First-principles data

At the DFT (PBE) level, Ti₃VSi₄ (Pmmm, no. 47) shows a DOS within ~0.2 eV of E_F of 0.620 states/eV per atom.

At the vdW-DF2 level, Li3AgAuF5 (Imm2) (remark: doubtful) shows a DOS within ~0.2 eV of E_F of 0.109 states/eV per atom.

At the WC level, ZrN (zirconium mononitride) (P6₃/mmc, no. 194) ((0001) plane strained biaxially by -4.5%) shows a DOS within ~0.2 eV of E_F of 0.312 states/eV per atom, an elastic strain energy of 92.38 meV/atom and a mean in-plane stress σ_∥ (positive = tensile) of -29.09 GPa.

At the rev-vdW-DF2 level, NbSe2 (R-3m) (on the lattice of NbS2) shows a DOS within ~0.2 eV of E_F of 0.572 states/eV per atom and an avg. Fermi velocity v_F of 5.095 10⁵ m/s.

At the DFT (PBE) level, CsCl-type PdIn ((001) plane strained biaxially by +2%) shows a DOS within ~0.2 eV of E_F of 0.394 states/eV per atom, an elastic strain energy of 3.735 meV/atom and a mean in-plane stress σ_∥ (positive = tensile) of 1.896 GPa.

According to r²SCAN+rVV10, CdSn₃O₄ (Pmm2, no. 25) (P = 4.5 GPa) has a DOS within ~0.2 eV of E_F of 0.094 states/eV per atom.

At the DFT (r2SCAN) level, BaSrZrNbO₆ (F4̄3m, no. 216) shows a DOS within ~0.2 eV of E_F of 0.210 states/eV per atom.

According to LAK, In₃AlP₃Sb (Amm2, no. 38) has a DOS within ~0.2 eV of E_F of 0.356 states/eV per atom.

According to LDA (VWN), alpha-zirconium monosilicide (Pnma, no. 62) has a DOS within ~0.2 eV of E_F of 0.266 states/eV per atom.

According to TPSS, WIrCoNi (Pmmm, no. 47) has a DOS within ~0.2 eV of E_F of 0.758 states/eV per atom and an avg. Fermi velocity v_F of 2.530 10⁵ m/s.

At the revPBE level, AlSb (aluminium antimonide) (Cmcm, no. 63) (-3% strain applied along the [010] axis) shows a DOS within ~0.2 eV of E_F of 0.376 states/eV per atom, an elastic strain energy of 1.327 meV/atom and a σ (uniaxial, tension positive) of -0.721 GPa.

At the WC level, SnCu (P4/mmm, no. 123) (constrained to the AlCu lattice) shows a DOS within ~0.2 eV of E_F of 0.325 states/eV per atom and an avg. Fermi velocity v_F of 12.98 10⁵ m/s.

At the DFT (r2SCAN) level, WS₃ (tungsten trisulphide) (Pm3̄m, no. 221) shows a DOS within ~0.2 eV of E_F of 0.604 states/eV per atom, an avg. Fermi velocity v_F of 5.418 10⁵ m/s, a modulus of rigidity (Hill average) of 46.45 GPa, a VRH Young's modulus of 121.1 GPa, an elastic stiffness constant C11 of 229.2 GPa and an elastic stiffness constant C12 of 39.48 GPa.

At the rev-vdW-DF2 level, PtNbSe₂Te₂ (P3m1, no. 156) shows a DOS within ~0.2 eV of E_F of 0.769 states/eV per atom.

According to DFT (LDA), PbGe₂C (P3m1, no. 156) (P = 4 GPa) has a DOS within ~0.2 eV of E_F of 0.433 states/eV per atom and an avg. Fermi velocity v_F of 7.611 10⁵ m/s.

According to DFT (r2SCAN), SnSSe (P-3m1) has a DOS within ~0.2 eV of E_F of 0.384 states/eV per atom.

According to LAK, TaNbMo2 (Pmmm) (+4.5% shear strain between [010] and [001]) has a DOS within ~0.2 eV of E_F of 0.735 states/eV per atom, an avg. Fermi velocity v_F of 6.151 10⁵ m/s, an elastic strain energy of 10.76 meV/atom and a shear stress τ of 4.228 GPa.

At the DFT (PBE) level, Ru₇Co (P4/mmm, no. 123) (+1.6% strain applied along the [001] axis) shows a DOS within ~0.2 eV of E_F of 1.128 states/eV per atom.

At the RPBE level, SiWO₄ (Cmmm, no. 65) shows a DOS within ~0.2 eV of E_F of 0.241 states/eV per atom.

According to DFT (PBE), ordered Sn₀.₅Ge₀.₂₅Si₀.₂₅ (R3m, no. 160) (-1.2% strain applied along the [112̄0] axis) has a DOS within ~0.2 eV of E_F of 0.196 states/eV per atom, an avg. Fermi velocity v_F of 5.065 10⁵ m/s, an elastic strain energy of 0.800 meV/atom and a σ (uniaxial, tension positive) of -0.683 GPa.

At the DFT (PBEsol) level, Hf₂NiCu (Amm2, no. 38) ((010) plane strained biaxially by -0.8%) shows a DOS within ~0.2 eV of E_F of 0.973 states/eV per atom, an avg. Fermi velocity v_F of 2.278 10⁵ m/s and an elastic strain energy of 1.556 meV/atom.

According to DFT (r2SCAN), PtFeCo3Ni3 (P4mm) has a DOS within ~0.2 eV of E_F of 0.796 states/eV per atom, a spin polarization ratio near the Fermi energy of -66.54 % and a largest atomic spin magnetic moment of 2.989 μ_B.

At the DFT (PBEsol) level, InSbS₄ (Cmmm, no. 65) (remark: doubtful) shows a DOS within ~0.2 eV of E_F of 0.222 states/eV per atom.

According to DFT (PBEsol), HfZrPt₆B (P4mm, no. 99) has a DOS within ~0.2 eV of E_F of 0.303 states/eV per atom.